formula & system & functional & remark & vacuum level shift relative to the unmodified surface, referenced to the electrostatic potential deep in the slab [eV] \\
\hline
initially bare α-quartz SiO2(0001), closed by siloxane bridges, after adsorbing 1.4 HF per nm² & 1.44 nm² cell & RPBE//r2SCAN+rVV10 & a rebuilt layer, which a real surface needn't reach & -0.03 \\